First-principles data

| compound | case | method | remark | ¹⁷O C_Q [MHz] |
|---|---|---|---|---|
| a-InGaZnO4 model prepared by cooling at 3 K/ps | O atom (bonded to 1 In, 2 Ga and 1 Zn; 2.99 Å from the defect) at an O vacancy holding one H (charge +1; as H on metal; the missing O was bonded to 3 Ga; nearest metals Ga at 1.6 Å, Ga at 2.1 Å, Ga at 2.7 Å, Ga at 2.8 Å and In at 3.3 Å) | HSE06 on r²SCAN geometries | such values missed their lab check; a learned potential made the glass; includes a lasting rearrangement of the glass | -2.53 |
| amorphous oxide of Ga and Zn in the atomic ratio 1:5 | O atom (bonded to 1 Ga and 2 Zn at 1.85 to 1.93 Å), non-defective cell, melt-quench realization 2 | HSE06 on r²SCAN geometries | such values missed their lab check; a learned potential made the glass | 3.64 |